Simulation summary

compound	symmetry	system	method	remark	result
alpha-alumina	R-3c	Mg_Al–H_i center, charge +1, spin 1/2, about C1 symmetry, nucleus: Al with 6 O at 1.85 to 1.95 Å, 1.92 Å from the atom with the most spin	r2SCAN on HSE06 geometries	this charge is never the stable one	quadrupole coupling eQVzz/h of ²⁷Al 3.34 MHz; net spin on the atom (in its Voronoi cell) -0.005 electrons
wurtzite aluminum nitride	P6_3mc	N_Al center, charge -2, spin 1, about Cs symmetry, nucleus: Al with 4 N at 1.86 to 1.92 Å, 2.89 Å from the atom with the most spin	HSE06	-	quadrupole coupling eQVzz/h of ²⁷Al 8.29 MHz; field-gradient asymmetry η 0.37; net spin on the atom (in its Voronoi cell) 0.033 electrons; net s spin on the atom (in its PAW sphere) 0.007 electrons; net p spin on the atom (in its PAW sphere) 0.013 electrons; net d spin on the atom (in its PAW sphere) 0.006 electrons